Simulation summary

Formula	Space group	Case	Theory	Remark	Smallest-magnitude principal value of the ²⁹Si hyperfine tensor [MHz]	Median-magnitude eigenvalue of A(²⁹Si) [MHz]	Largest-magnitude principal value of the ²⁹Si hyperfine tensor [MHz]
diamond cubic silicon	Fd-3m	substitutional palladium atom, charge -1, spin 1/2, about C1 symmetry, nucleus: Si with 4 Si at 2.35 to 2.38 Å, 3.67 Å from the atom with the most spin, mean of 2 alike	HSE06	not the lowest state that a search found; the ground state is unsure; rough, as it's sensitive to the k-mesh; the isotropic part lacks core polarization	-18.7	-19.2	-26.2
α-quartz silica	P3_221	germanium on the silicon site next to fluorine on the oxygen site, charge 0, spin 1/2, about C1 symmetry, nucleus: Si with 4 O at 1.60 to 1.61 Å, 3.17 Å from the atom with the most spin	HSE06	the isotropic part lacks core polarization	-4.87	-5.38	-9.08
4H-SiC	P63mc	Cu on Si's site, 4H polytype, charge +1, spin 1, on the hexagonal site of Si, about C1 symmetry, nucleus: Si with 4 C at 1.86 to 1.89 Å, 1.86 Å from the atom with the most spin	HSE06	rough, as it's sensitive to the k-mesh; the isotropic part lacks core polarization	7.80	9.41	9.89
β-silicon nitride	-	phosphorus on the silicon site, charge 0, spin 1/2, about C1 symmetry, nucleus: Si with 4 N at 1.72 to 1.74 Å, 3.13 Å from the atom with the most spin	HSE06	this charge is never the stable one; the isotropic part lacks core polarization	-89.7	-90.1	-106